Computed values

DFT (LDA) run on O-form P₂O₅ finished: hole effective mass (harmonic mean over directions) = 5.010 m₀
WC run on B2 AlRu (Pm3̄m), +1.2% biaxial strain in the (001) plane finished: density of states within about 0.2 eV of the Fermi energy = 0.783 states/eV per atom, Fermi-surface average of vF = 5.605 10⁵ m/s
DFT (PBEsol) run on ZrSSe, isolated sheet finished: calculated bandgap energy = 0.6 eV
MACE-MPA-0 (machine-learned potential) run on Cu2FeSnSe4 (Fmm2), -1.6% biaxial strain in the (100) plane finished: strain energy = 3.272 meV atom⁻¹, average in-plane stress (tensile positive) = -1.391 GPa
DFT (PBE) run on rhombohedral Ge₂SSe (R3̄m) finished: wavenumber of the lowest-lying optical phonon at the Brillouin zone centre (negative if imaginary) = -106.0 cm⁻¹
DFT (r2SCAN) run on In2PSb (P-4m2) finished: shear modulus (VRH average) = 26.60 GPa, E_VRH = 68.43 GPa, second-order elastic constant C11 = 95.83 GPa, second-order elastic constant C12 = 23.58 GPa, second-order elastic constant C13 = 40.99 GPa, second-order elastic constant C33 = 77.66 GPa
HSE06@PBE run on HfZrGe2O8 (I-4), +1% biaxial strain in the (001) plane finished: calculated bandgap energy = 5.8 eV
DFT (PBEsol) run on monoclinic Hf₂ThO₆ (C2/m) finished: shear modulus (VRH average) = 61.38 GPa, E_VRH = 161.3 GPa, ν (Hill average) = 0.314, aggregate compressional wave velocity VP = 5.062 km/s, shear sound speed (polycrystalline) = 2.637 km/s
DFT (PBEsol) run on monoclinic HfSnSiO₆ (P2), -1.5% uniaxial strain along [010] (remark: doubtful) finished: hole effective mass (harmonic mean over directions) = 4.445 m₀
DFT (r2SCAN) run on trigonal Mn₂CaSb₂ (P3̄m1), at 4 GPa finished: calculated smallest direct gap = 1.053 eV
DFT (r2SCAN) run on cubic BiTaK₂O₆ (Fm3̄m), on the lattice of K2TaNbO6 finished: mean NN distance = 2.134 Å, average distance from the Bi site to its 6 nearest neighbors = 2.044 Å
DFT (PBE) run on rhombohedral TaLaP₂Cl₂ (R3̄m), at 2 GPa finished: lattice constant a = 4.706 Å, length of lattice vector c = 21.14 Å, theoretical density = 5.560 g/cm3, mean NN distance = 2.591 Å, smallest first-neighbour distance of lanthanum = 2.951 Å, distance from La to its farthest first-shell neighbor = 3.197 Å
DFT (PBEsol) run on cubic PtHfSi (F4̄3m), on the lattice of HfNiSi finished: wavenumber of the lowest-lying optical phonon at the Brillouin zone centre (negative if imaginary) = 244.9 cm⁻¹
DFT (LDA) run on Ba2LaSbO6 (R-3), +1% biaxial strain in the (0001) plane finished: mean atomic volume = 16 Å³ per atom
r2SCAN+rVV10 run on In3GaN4 (P-43m) finished: bulk modulus K = 161 GPa
DFT (r2SCAN) run on monoclinic ZnMnS₂ (Cm), -2% biaxial strain in the (010) plane finished: net spin moment = 0.0 μB/atom